{"formula": "gaseous RuHI2", "xc": "ωB97M-V//PBE0-D3(BJ)", "spin multiplicity of the ground state": 4}
{"formula": "gaseous BMe(NEtMe)⁻", "case": "anion of: (ethylmethylamido)(methyl)boron", "xc": "ωB97M-V//ωB97X-D3(BJ)", "remark": "more diffuse functions might bind the anion more; the ion is at best metastable", "ground-state multiplicity": 1}